Calculated properties

With HISS, we obtain for cubic NaCaTlSn (space group F-43m) a calculated E_g^dir of 0.544 eV.
Calculations on orthorhombic Hf4Zr2FeAs2 (space group Amm2) with GGA-PBEsol yield a volume of 18.4 Å^3/atom.
With GGA-PBEsol, we obtain for monoclinic Cd6SSeTe4 (space group Cm) a θ_D^el of 141.3 K and a reciprocal of the direction-averaged inverse hole effective mass of 0.248 m_e.
Calculations on orthorhombic TiAlO3 (space group Pnma) (+3% [010] uniaxial strain) with GGA-PBEsol yield a total magnetic moment per atom of 0.20 μB per atom.